Simulation summary

According to RPBE, the Co_Fe defect in pyrite iron disulfide in Pa-3 (1 in every 8 substituted) (remark: doubtful: it includes the strain energy of another functional's geometry) has a substitution energy of 0.4 eV.

At the PBEsol level, the (001) surface of ruthenium nickel silicide RuNiSi₂ in P2₁ (13.7 Å thick film) shows a surface energy γ of 2.1 J/m2.

At the r2SCAN level, a (001) thin film of strontium vanadium oxide Sr₂VO₄ (ca. 13 Å thick) shows a total magnetic moment per atom of 0.1 μ_B/atom.

At the PBE level, the (0001) surface of geikielite (magnesium titanate) in R-3 (9.2 Å thick film) (remark: doubtful: it includes the strain energy of another functional's geometry) shows a surface energy γ of 1.1 J/m2.